{"compound": "Ca₂AgF₆", "space_group": "P4₂/mnm", "method": "r²SCAN shifted to the HSE06 gap", "RI (long-wavelength limit)": 1.52, "ε_∞": 2.32, "refractive index n (λ = 589 nm)": 1.55, "optical anisotropy Δn in the long-wavelength limit": 0.017, "double refraction for 589 nm light": 0.027, "direct absorption edge (α = 1 μm⁻¹) [eV]": 2.69}